Simulation summary

| formula | system | functional | remark | anharmonic frequency (Morse estimate) [cm^-1] |
|---|---|---|---|---|
| β-Si3N4(0001) with 6.0 NH2 and 6.0 NH per nm² | band of the symmetric N-H stretch of hydrogen-bonded NH2 bonded to Si (one mode per cell) at the reacting site after the step Mo(CO)6 → Mo(CO)5* + CO, 1.5 nm² cell | r2SCAN+rVV10 | such values missed their lab check in r2SCAN+rVV10; the product may have lower forms; rough for a hydrogen-bonded group | 3352 |
| hydroxylated α-Al2O3(0001) surface with 15.3 bridging OH groups per nm² | band of the O-H stretch of hydrogen-bonded OH bonded to two Al (the higher in wavenumber of 2 such; one mode per cell) at the reacting site after the step O-H* + SiMe3(NMe2) → O-SiMe3* + HNMe2, slab model with a cell area of 1.4 nm² | r2SCAN+rVV10 | such values missed their lab check in r2SCAN+rVV10; the product may have lower forms; rough for a hydrogen-bonded group | 3572 |
| amorphous SiO2 with 4.1 OH/nm² | band of the O-H stretch of hydrogen-bonded OH bonded to Si (one mode per cell) at the reacting site before the step O-H* + O-MoCl4* → (O)2MoCl3* + HCl (earlier: MoCl5 binds at O-H and loses Cl as HCl), slab model with a cell area of 1.5 nm² | r2SCAN+rVV10 | such values missed their lab check in r2SCAN+rVV10; one small patch, and a learned potential made the glass; rough for a hydrogen-bonded group | 3485 |
| AlN(10-10) surface with each top-layer Al capped by one NH2 and each top-layer N by one H | band of the antisymmetric N-H stretch of weakly hydrogen-bonded NH2 bonded to Al (one mode per cell) at the reacting site after the step N-H* + Hf(NMe2)4 → N-Hf(NMe2)3* + HNMe2, slab model with a cell area of 0.9 nm² | r2SCAN+rVV10 | noisy force constants; the product may have lower forms; rough for a hydrogen-bonded group | 3401 |